{"compound": "LaHPo", "space_group": "P-6m2", "method": "r2SCAN shifted to the HSE06 gap", "refractive index at 589 nm (across c)": 3.30, "refractive index at 589 nm (along c)": 3.50}
{"compound": "beta-Fe2Mo3O12", "method": "r2SCAN+U shifted to the HSE06 gap", "refractive index at 589 nm (along a)": 2.04, "refractive index at 589 nm (along b)": 2.06, "refractive index at 589 nm (along c)": 2.05}